According to r²SCAN, LaCu (space group Pnma) has a density of 6.84 g/cm³, an energy above competing phases of -9 meV/atom, a cohesive energy of 4.08 eV/atom and a states at Fermi level of 0.57 per eV per atom.

According to GGA-PBE, C14 Laves phase ScTc2 (space group P63/mmc) has a density of 7.86 g/cm³, an energy above competing phases of -122 meV/atom, a cohesive energy of 6.27 eV/atom and a states at Fermi level of 1.15 per eV per atom.

According to r²SCAN, YCuPb (space group F-43m) has a density of 8.57 g/cm³, an energy above competing phases of -67 meV/atom, a cohesive energy of 4.14 eV/atom and a states at Fermi level of 0.13 per eV per atom.

At the r²SCAN level, CaNiSi (space group Pnma) shows a density of 4.15 g/cm³, an energy above competing phases of 84 meV/atom, a cohesive energy of 4.31 eV/atom and a states at Fermi level of 0.58 per eV per atom.

According to r²SCAN, LaCoAl4 (space group Pmma) has a density of 4.68 g/cm³, an energy above competing phases of -3 meV/atom, a cohesive energy of 4.34 eV/atom and a states at Fermi level of 0.20 per eV per atom. As measured, it has a density of 4.61 g/cm³ (orthorhombic).

At the r2SCAN+rVV10 level, ordered K<sub>0.4</sub>Na<sub>0.6</sub>N<sub>3</sub> (space group C2/m) shows a density of 1.93 g/cm³, an energy above competing phases of 30 meV/atom and a cohesive energy of 4.03 eV/atom.

At the r2SCAN+rVV10 level, Rb<sub>3</sub>YAs<sub>2</sub> (space group Ibam) shows a density of 3.51 g/cm³, an energy above competing phases of 25 meV/atom and a cohesive energy of 3.02 eV/atom.

According to r²SCAN, Co2Al5 (space group P63/mmc) has a density of 4.45 g/cm³, an energy above competing phases of -17 meV/atom, a cohesive energy of 4.32 eV/atom and a states at Fermi level of 0.12 per eV per atom. In experiments on it, the density is 4.329 g/cm³ (X-ray).